DFT results

crystal & symmetry & functional & result \\
\hline
monoclinic C₁₄H₁₆N₂S₄ & C2/c & r²SCAN+rVV10 shifted to the HSE06 gap & index of refraction at 589 nm for light polarized 10° from the c-axis 1.80; real part of the refractive index for E ∥ b at 589 nm 1.92; real part of the refractive index at 589 nm with the electric field 14° off the a axis 1.97 \\
hexagonal ReK₃F₈ & P6₃mc & r²SCAN & energy above the convex hull 13 meV/atom; crystal binding energy relative to isolated atoms 4.21 eV/atom; crystallographic density Dx 4.10 g/cc; formation energy E_f calculated with spin–orbit coupling (SOC) -2.779 eV/atom \\
monoclinic La₃Ge₃Cl₂ & C2/m & r²SCAN+rVV10 & product of resistivity and electron mean free path along the least favourable axis 331 ×10⁻¹⁶ Ω m² \\
monoclinic La₄GeAsI₂ & P2/m & r²SCAN+rVV10 & ratio of absorption cross-section to particle volume for a small sphere suspended in water at wavelengths of 400 to 700 nm 13 μm²/μm³; ratio of absorption cross-section to particle volume for a small sphere suspended in water at wavelengths of 700 to 1350 nm 17 μm²/μm³ \\
hexagonal Al₃Sc₄ & P6/mmm & r²SCAN & shear modulus 47.4 GPa; Young's modulus E 118 GPa; Poisson ratio 0.24; crystallographic density Dx 3.06 g/cc; K 74.9 GPa; universal elastic anisotropy (AU) 0.23 \\
monoclinic Ga₃AmB₄O₁₂ & C2 & r²SCAN & electron band mass 26.00 mₑ \\
monoclinic ZnAuAg₃ & C2/m & r²SCAN & CIELAB lightness 94; colour parameter a* -2; CIE 1976 b* coordinate 15; chroma (C*ab) 15 \\
Bi14O16(SO2)(SO4)4 & C2 & r²SCAN & mean Bader charge on bismuth atoms 1.98 e; mean Bader charge on sulfur atoms 3.49 e; mean Bader charge on oxygen atoms -1.33 e \\
tetragonal Al₈GaAu₄La & I4/mmm & r²SCAN & mean interband ε″ (800–2500 nm) 32 \\
K2CuSi4O10 & P21/m & r²SCAN shifted to the HSE06 gap & real part of the refractive index for E ∥ b at 589 nm 1.52; real part of the refractive index at 589 nm with the electric field 46° off the a axis 1.55; index of refraction at 589 nm for light polarized 25° from the c-axis 1.56 \\
cubic GdAgCs₂Cl₆ & Fm-3m & r²SCAN+rVV10 & magnetic moment at the Gd site 6.94 μB \\
monoclinic PdY₂CaO₆ & P2₁/c & HSE & calculated lowest direct bandgap 3.66 eV; bandgap calculated with spin–orbit coupling (SOC) 3.52 eV \\
Ta4RhSi & P4/mcc & r²SCAN & mean interband ε″ (800–2500 nm) 44 \\
tetragonal Ru₅V₄Li & P4/mmm & r²SCAN & electron occupation of the 3d subshell per vanadium atom 3.8; band center ε_3d − EF of occupied V states -2.87 eV; electron occupation of the 4d subshell per ruthenium atom 7.3; band center ε_4d − EF of occupied Ru states -3.22 eV \\
Sc2RhPt9 & P4/mmm & r²SCAN & volume magnetization μ0M 0.15 T; spin polarization at EF -17 % \\
orthorhombic Cu₆La₅ & Cmmm & r²SCAN & magnetization M 0.09 μ_B/atom \\